Computed values

* WS2, isolated sheet, +1.5% equibiaxial in-plane strain: hybrid DFT (HSE06) calculated band gap 2.28 eV
* Mo2HfCN2 (P3m1, trigonal): DFT (PBE) density of states within about 0.2 eV of the Fermi level 0.477 states/eV per atom
* CsGe (Cmcm, orthorhombic): TPSS density of states within about 0.2 eV of the Fermi level 0.617 states/eV per atom
* HfRuSi (F-43m, cubic): DFT (PBEsol) density of states within about 0.2 eV of the Fermi level 1.267 states/eV per atom, mean Fermi velocity 3.065 10⁵ m/s
* SnHfSSe3 (P3m1, trigonal): PBE+D3(BJ) electron effective mass 0.39 m_e
* Ni5Ge3 (C2/c, monoclinic), pressure: 5 GPa: PET-OMAD-S (machine-learned potential) volume 11.6 Å³/atom
* LiAgMnO2 (C2/c, monoclinic): DFT (r2SCAN) magnetic moment 0.00 μB/atom
* Hg2SeTe (P-4m2), -4.5% uniaxial strain along [001]: DFT (PBE) lattice constant a 4.660 Å, lattice constant c 6.148 Å, density 7.559 g/cm³, mean distance to the nearest neighbour 2.767 Å, shortest distance from Hg to its first shell of neighbours 2.742 Å, longest distance from Hg to its first shell of neighbours 2.842 Å
* Li6NCl3 (I4/m): PBEsol+D3(BJ) formation energy -1.45 eV/atom
* CaTiCl5 (C2/c, monoclinic): DFT (PBEsol) lattice constant a 10.92 Å, lattice constant b 7.781 Å, lattice constant c 9.252 Å, density 2.452 g/cm³, mean distance to the nearest neighbour 2.427 Å, β of the conventional cell 114.0 °
* beta-Ge3N4 (P63/m), -2.25% uniaxial strain along [1-100]: HSE06@PBE calculated band gap 3.72 eV
* ordered GaTe0.5Se0.25S0.25 (P3m1, trigonal): SevenNet-l3i5+D3(BJ) (machine-learned potential) (remark: without LO-TO splitting) highest zone-center phonon 274 cm-1
* ordered Ge2PBr0.5Cl0.5, isolated sheet: DFT (PBEsol) (remark: doubtful) ionization potential 5.39 eV
* TaPt2Si3 (Pmc2_1, orthorhombic): PET-OMat-S (machine-learned potential) volume 15.6 Å³/atom
* Mg2PBr (R3m, rhombohedral): GW (G0W0@PBE) calculated smallest direct gap 1.484 eV
* K4ZnP2 (R-3m, rhombohedral): AM05 calculated band gap 1.01 eV
* ordered InP0.5As0.5 (P-4m2, tetragonal), -2% isotropic strain within the (100) plane: GFN1-xTB (tight binding) lowest optical phonon at the zone centre (negative if imaginary) 19.76 cm⁻¹
* ordered Rb1.5Li0.5O (Pn-3m, cubic): r²SCAN+rVV10 electron effective mass 0.40 m_e
* Ga2AsN3 (R3, rhombohedral): PET-MAD-S 1.6 (machine-learned potential) formation energy 0.03 eV/atom
* ordered Al0.5Ga0.5 (P4/mmm, tetragonal), pressure: 6 GPa: MACE-MPA-0 (machine-learned potential) (remark: without LO-TO splitting) highest zone-center phonon 270 cm-1
* MnGeO4 (Cmmm, orthorhombic), +2% isotropic strain within the (001) plane: PBEsol+U magnetic moment 0.00 μB/atom
* CoO (R3m, rhombohedral), -3% biaxial (0001) strain at constant perpendicular cell length: DFT (PBEsol) (remark: doubtful: the cell may not be fully relaxed) shortest distance from Co to its first shell of neighbours 1.841 Å, longest distance from Co to its first shell of neighbours 1.870 Å
* Ti3S2 (R32, rhombohedral): DFT (PBE) Drude plasma energy (mean over directions) 1.501 eV, Drude plasma energy (in the basal plane) 1.551 eV, Drude plasma energy (along c) 1.395 eV, resistivity times mean free path, ρλ (mean over directions) 42.89 10⁻¹⁶ Ω m², resistivity times mean free path, ρλ (in the basal plane) 41.39 10⁻¹⁶ Ω m², resistivity times mean free path, ρλ (along c) 46.23 10⁻¹⁶ Ω m²
* La2NiCuSb4 (P-4m2, tetragonal): DFT (PBEsol) formation energy -0.77 eV/atom